First-principles data

In experiments on unstrained CrSi2 (P6222), the smallest direct gap is 0.67 eV (optical absorption). GW (G0W0 from PBE) gives CrSi₂ (P6₄22) (-2.4% uniaxial strain along [0001]) a calculated smallest direct gap of 0.614 eV. DFT (r2SCAN) gives NaLiBa₂Sb₂ (P6̄2m) (on the lattice of NaLiBa2Bi2) a calculated smallest direct gap of 1.157 eV. When TiO2 (anatase, I41/amd) is measured, the smallest direct gap is 3.5 eV. DFT (PBE) predicts that TiO₂ (Pnma) has a calculated smallest direct gap of 3.193 eV. In experiments on SbSBr (Pnma), the optical gap is 2.2 eV (approximate, light absorption). DFT (LDA) gives SbSBr (Pnma) a calculated smallest direct gap of 1.656 eV. DFT (LDA) gives AlSe (C2/m) a calculated smallest direct gap of 1.917 eV. DFT (PBEsol) gives PbSiC₂ (P4̄m2) a calculated smallest direct gap of 1.104 eV. DFT (PBEsol) gives HfSiO₄ (I4₁/a) (on the lattice of HfGeO4) a calculated smallest direct gap of 4.713 eV. DFT (PBEsol) predicts that GaAl6As6Sb (R3m) (-1.5% biaxial strain in the (0001) plane, other dimensions held) has a calculated smallest direct gap of 0.250 eV. optB88-vdW gives cubic Li₃Bi a calculated smallest direct gap of 1.184 eV. HSE06@PBE predicts that TaIrS₄ (Pmn2₁) (+0.8% biaxial strain in the (001) plane) (remark: doubtful: the step to a band edge, which was taken from another method's bands, may not hold here) has a calculated smallest direct gap of 1.161 eV. DFT (LDA) gives ordered Si₀.₁₂₅Ge₀.₈₇₅ (P4̄3m) (+1.6% biaxial strain in the (111) plane, other dimensions held) (remark: doubtful: the gap is so narrow that the bands may be crossed or inverted) a calculated smallest direct gap of 0.315 eV. When unstrained ZnO (zinc blende, F-43m) is measured, the band gap is 3.27 eV. hybrid DFT (HSE06) predicts that ZnO (F4̄3m) (+3% biaxial strain in the (111) plane, other dimensions held) has a calculated smallest direct gap of 2.041 eV.